PBEsol predicts that In-site Pb in InGa2As3 [#20] (substituted fraction x = 1/4) (remark: doubtful: it relaxed to a cell whose proportions differ from the given one's by over 8%) has a substitution energy of 1.16 eV.
r2SCAN predicts that Ni-site Al (9-fold site) in GdNiZn [#157] (substituted fraction x = 1/9) (remark: doubtful: it includes the strain energy of another functional's geometry) has a substitution energy of 0.42 eV.
r2SCAN+SOC predicts that Ti-site W in TiMo2Si2C5 [#160] (substituted fraction x = 1/4) (remark: doubtful: it includes the strain energy of another functional's geometry) has a substitution energy of 1.29 eV.
rVV10 predicts that Hf-site La (site 1 of 2) in Hf3SnS8 [#10] (substituted fraction x = 1/6) has a substitution energy of 0.72 eV.
r2SCAN predicts that Zn substituting for Ag in Au6Ag [P4/mmm] (1 in 4) (remark: doubtful) has a substitution energy of -0.31 eV.
LDA gives Ga-site Hg in CdGaNO [#29] (substituted fraction x = 1/8) (remark: doubtful: it includes the strain energy of another functional's geometry) a substitution energy of 5.12 eV.
r2SCAN gives Fe-site Ru in MnFe2Ga3 [#65] (substituted fraction x = 1/12) a substitution energy of -0.07 eV.
r2SCAN gives Ni-site Pt (site 2 of 2) in RuNi4Si10 [#12] (substituted fraction x = 1/12) a substitution energy of -0.17 eV.